DFT results

Crystal & Case & Theory & Remark & Shortest bond from adsorbate O to surface Hf [angstrom] & Shortest H···F hydrogen-bond distance (adsorbate O-H donor) [angstrom] & Largest change in Si-O bond length on adsorption [angstrom] & Largest change in O-H bond length on adsorption [angstrom] & Largest change in Si-C bond length on adsorption [angstrom] \\
\hline
SiMe3(OH) adsorbed on fluorinated monoclinic HfO2(-111), with 18.3 F per nm² & coverage 0.76 per nm², intact & r²SCAN+rVV10 & the surface is metastable, as it has a lower form; a bond of the surface opens & 2.20 & 1.56 & 0.087 & 0.031 & -0.014 \\